DFT results

Task: estimate the DFT (PBEsol) result for AlAgY [P-62m] (remark: without LO-TO splitting).
Answer: highest optical phonon frequency at Γ 260 cm^-1